DFT results

We ran HSE06@PBE on the (10-11) face of Zn2CaP2 in P-3m1 (6.1 Å film) and found that its electron affinity is 3.58 eV.
When a neutral Ti vacancy in InRh4TiMg2 in P4/mmm (32-atom cell, from the pure elements) is calculated with BLYP (remark: doubtful: it includes the strain energy of another functional's geometry), the formation energy is 3.70 eV.